Sc4GaSnC2 (P-6m2) by DFT (r2SCAN) => shear elastic modulus 69.0 GPa, Young modulus 168 GPa, Poisson's ratio 0.22, crystal density 4.60 g/cm^3, bulk modulus −V(∂P/∂V) 98.0 GPa, universal elastic anisotropy index 0.14
TiV<sub>8</sub>Mo<sub>3</sub> (P3m1, No. 156) by DFT (r2SCAN) => shear elastic modulus 72.1 GPa, Young modulus 194 GPa, Poisson's ratio 0.35, crystal density 7.22 g/cm^3, bulk modulus −V(∂P/∂V) 208 GPa, universal elastic anisotropy index 0.08